Calculated properties

- Y5Sn3N8 [R-3m]: DFT-r2SCAN ρ 6.485 g/cm3, nearest-neighbor distance averaged over all atoms 2.423 Å, length of lattice vector a 6.910 Å, unit-cell edge length c 16.95 Å, mean distance between the tin site and the 6 closest atoms 2.485 Å
- ScPt6Bi [P4/mmm]: DFT-r2SCAN ρ 17.65 g/cm3, nearest-neighbor distance averaged over all atoms 2.803 Å, length of lattice vector a 5.749 Å, unit-cell edge length c 4.054 Å, mean distance between the platinum site and the 12 closest atoms 2.873 Å
- Ca2TiO4 [I4/mmm]: DFT-r2SCAN ρ 3.658 g/cm3, nearest-neighbor distance averaged over all atoms 2.026 Å, length of lattice vector a 3.822 Å, unit-cell edge length c 11.93 Å, mean distance between the titanium site and the 6 closest atoms 1.932 Å
- Ni2P [I4/mcm]: DFT-r2SCAN ρ 7.133 g/cm3, nearest-neighbor distance averaged over all atoms 2.277 Å, length of lattice vector a 5.036 Å, mean distance between the phosphorus site and the 10 closest atoms 2.366 Å [measured: Ni2P (P-62m): density 7.33 g/cm³ (300 K)]
- LaVMnP2 [I-4m2]: DFT-PBEsol ρ 6.118 g/cm3, nearest-neighbor distance averaged over all atoms 2.477 Å, length of lattice vector a 3.741 Å, unit-cell edge length c 11.89 Å, mean distance between the lanthanum site and the 8 closest atoms 3.089 Å
- Ga5Al2As4Bi3 [R3m]: DFT-r2SCAN ρ 5.933 g/cm3, nearest-neighbor distance averaged over all atoms 2.530 Å, length of lattice vector a 4.215 Å, unit-cell edge length c 72.52 Å, mean distance between the bismuth site and the 4 closest atoms 2.675 Å
- Sr2RhH5 [I4mm]: DFT-r2SCAN ρ 4.264 g/cm3, nearest-neighbor distance averaged over all atoms 1.939 Å, length of lattice vector a 5.334 Å, unit-cell edge length c 7.752 Å, mean distance between the rhodium site and the 5 closest atoms 1.700 Å [measured: Sr2RhH5 (fluorite-type metal lattice, Fm-3m): density 4.2 g/cm³]
- TaNb6WC4 [P3m1]: DFT-r2SCAN ρ 9.691 g/cm3, nearest-neighbor distance averaged over all atoms 2.182 Å, length of lattice vector a 3.122 Å, unit-cell edge length c 19.70 Å, mean distance between the tungsten site and the 3 closest atoms 2.135 Å
- NbMo5W3 [Imm2]: DFT-r2SCAN ρ 12.96 g/cm3, nearest-neighbor distance averaged over all atoms 2.726 Å, length of lattice vector a 3.173 Å, cell length b 9.524 Å, unit-cell edge length c 9.529 Å, mean distance between the niobium site and the 8 closest atoms 2.772 Å
- Hg2Ga2S3Se [R3m]: r²SCAN+D3(BJ) ρ 5.792 g/cm3, nearest-neighbor distance averaged over all atoms 2.433 Å, length of lattice vector a 4.054 Å, unit-cell edge length c 43.24 Å, mean distance between the mercury site and the 4 closest atoms 2.562 Å
- B20 CoGe [P213], -3.6% biaxial strain in the (001) plane: DFT-r2SCAN ρ 9.404 g/cm3, nearest-neighbor distance averaged over all atoms 2.316 Å, shortest Ge–X distance (X in the first shell) 2.316 Å, longest Ge bond length in the first coordination shell 2.857 Å, perpendicular strain ε⊥ along the (001) normal 4.169 % [measured: unstrained CoGe (Ni3Sn4 type, C2/m): density 8.24 g/cm³ (pycnometric)]
- Ca2Co3Au [R-3m]: DFT-PBEsol ρ 7.770 g/cm3, nearest-neighbor distance averaged over all atoms 2.683 Å, length of lattice vector a 5.010 Å, unit-cell edge length c 13.39 Å, mean distance between the gold site and the 12 closest atoms 2.810 Å
- Sc4GeTe3 [Pm-3m], Immm order with 50% unlike pairs: DFT-r2SCAN ρ 5.403 g/cm3, nearest-neighbor distance averaged over all atoms 2.901 Å, length of lattice vector a 5.801 Å
- ordered Cd0.5Zn0.5Te [Pna21]: DFT-HSE06 ρ 5.620 g/cm3, nearest-neighbor distance averaged over all atoms 2.704 Å, length of lattice vector a 7.747 Å, cell length b 8.976 Å, unit-cell edge length c 7.360 Å, mean distance between the tellurium site and the 4 closest atoms 2.752 Å
- V3NP [I4/mcm]: DFT-r2SCAN ρ 5.798 g/cm3, nearest-neighbor distance averaged over all atoms 2.067 Å, length of lattice vector a 5.264 Å, unit-cell edge length c 8.177 Å, mean distance between the vanadium site and the 2 closest atoms 1.995 Å
- Ba3Sr2ZnO6 [C2]: DFT-HSE06 ρ 5.662 g/cm3, nearest-neighbor distance averaged over all atoms 2.350 Å, length of lattice vector a 6.370 Å, cell length b 11.45 Å, unit-cell edge length c 6.274 Å, conventional unit cell angle β 106.4 °
- SrCuSn2Ge [I4mm]: DFT-r2SCAN ρ 6.457 g/cm3, nearest-neighbor distance averaged over all atoms 2.727 Å, length of lattice vector a 4.734 Å, unit-cell edge length c 10.58 Å, mean distance between the copper site and the 5 closest atoms 2.619 Å
- La2TaPt4Si3 [P-4m2]: DFT-r2SCAN ρ 11.58 g/cm3, nearest-neighbor distance averaged over all atoms 2.650 Å, length of lattice vector a 4.317 Å, unit-cell edge length c 10.19 Å, mean distance between the lanthanum site and the 16 closest atoms 3.314 Å
- LiGaGeSe4 [I-4]: DFT-PBEsol ρ 4.563 g/cm3, nearest-neighbor distance averaged over all atoms 2.414 Å, length of lattice vector a 5.716 Å, unit-cell edge length c 10.36 Å, mean distance between the lithium site and the 4 closest atoms 2.564 Å
- LiLaPt2Al2 [P-3m1]: DFT-r2SCAN ρ 8.636 g/cm3, nearest-neighbor distance averaged over all atoms 2.679 Å, length of lattice vector a 4.333 Å, unit-cell edge length c 6.975 Å, mean distance between the lithium site and the 12 closest atoms 2.814 Å
- ReMo2S3Se3 [P3m1]: r²SCAN+D3(BJ) ρ 6.917 g/cm3, nearest-neighbor distance averaged over all atoms 2.439 Å, length of lattice vector a 3.237 Å, unit-cell edge length c 18.82 Å, mean distance between the rhenium site and the 6 closest atoms 2.454 Å
- Mg4Ta2O9 [P-3]: DFT-PBEsol ρ 5.966 g/cm3, nearest-neighbor distance averaged over all atoms 1.940 Å, length of lattice vector a 5.181 Å, unit-cell edge length c 14.44 Å
- MgCdSn2O4 [Cmmm]: DFT-r2SCAN ρ 6.471 g/cm3, nearest-neighbor distance averaged over all atoms 2.270 Å, length of lattice vector a 6.700 Å, cell length b 9.908 Å, unit-cell edge length c 3.387 Å, mean distance between the tin site and the 6 closest atoms 2.438 Å
- ZnHfNbC [P2/m]: DFT-r2SCAN ρ 9.527 g/cm3, nearest-neighbor distance averaged over all atoms 2.368 Å, length of lattice vector a 5.527 Å, cell length b 3.196 Å, unit-cell edge length c 7.126 Å, conventional unit cell angle β 105.0 °
- CoCN2 [P63/mmc]: DFT-PBEsol ρ 4.814 g/cm3, nearest-neighbor distance averaged over all atoms 1.430 Å, length of lattice vector a 2.933 Å, unit-cell edge length c 9.162 Å, mean distance between the cobalt site and the 6 closest atoms 1.992 Å
- Cd4HgZnS6 [P3m1]: DFT-PBEsol ρ 5.265 g/cm3, nearest-neighbor distance averaged over all atoms 2.472 Å, length of lattice vector a 4.064 Å, unit-cell edge length c 20.02 Å, mean distance between the sulfur site and the 4 closest atoms 2.495 Å
- CoPtAg2Al4 [P4mm]: DFT-PBEsol ρ 8.338 g/cm3, nearest-neighbor distance averaged over all atoms 2.620 Å, length of lattice vector a 2.922 Å, unit-cell edge length c 13.47 Å, mean distance between the silver site and the 8 closest atoms 2.786 Å
- VHf2Se6 [P-31m]: r²SCAN+rVV10 ρ 6.871 g/cm3, nearest-neighbor distance averaged over all atoms 2.582 Å, length of lattice vector a 6.336 Å, unit-cell edge length c 6.129 Å, mean distance between the hafnium site and the 6 closest atoms 2.648 Å
- In6MoO12 [R-3]: DFT-r2SCAN ρ 6.906 g/cm3, nearest-neighbor distance averaged over all atoms 2.021 Å, length of lattice vector a 9.524 Å, unit-cell edge length c 8.970 Å, mean distance between the indium site and the 6 closest atoms 2.198 Å
- GeBi3O7 [C2221]: DFT-r2SCAN ρ 8.931 g/cm3, nearest-neighbor distance averaged over all atoms 2.079 Å, length of lattice vector a 7.678 Å, cell length b 10.51 Å, unit-cell edge length c 7.480 Å, mean distance between the germanium site and the 6 closest atoms 1.936 Å
- LuIrAl [P-62m]: DFT-PBEsol ρ 12.15 g/cm3, nearest-neighbor distance averaged over all atoms 2.690 Å, length of lattice vector a 6.906 Å, unit-cell edge length c 3.912 Å, mean distance between the lutetium site and the 15 closest atoms 3.166 Å
- Zn2TiO4 [I4/mmm]: DFT-HSE06 ρ 5.222 g/cm3, nearest-neighbor distance averaged over all atoms 1.869 Å, length of lattice vector a 3.859 Å, unit-cell edge length c 10.36 Å, Zn-site bond distance averaged over the first neighbor shell 1.838 Å [measured: Zn2TiO4 (spinel, Fd-3m): density 5.12 g/cm³]